* trigonal RbHo(SO₄)₂ (#147): r²SCAN (remark: 4f levels left out) energy above the hull (EAH) 19 meV/atom, volumetric mass density 3.74 g cm⁻³
* rhombohedral Sc₄IrPd₂Zn (#166): r²SCAN average Bader volume of Sc 10.8 Å3, average Bader volume of Ir 27.6 Å3, average Bader volume of Pd 24.8 Å3, average Bader volume of Zn 21.3 Å3